First-principles data

AlN [P63mc, No. 186], interstitial Na at the threading mixed (a+c) dislocation, 1/3⟨11-23⟩(1-100) slip system, dislocation line along [0001], lowest-energy core configuration found, 1 defect per 10.0 Å of dislocation length by r2SCAN => d_min(Na–X) in bulk, X = any neighboring atom, charge state +1 2.10 Å, Löwdin charge of Na in the bulk, charge state +1 0.89 e